Computed values

- ruthenium aluminide (Pm-3m), $\mathrm{Sb_{Ru}}$ defect: DFT-r2SCAN (remark: not checked against measurements; may not be converged with the cell's size) solution energy of Sb relative to bulk Sb and bulk Ru 1.48 eV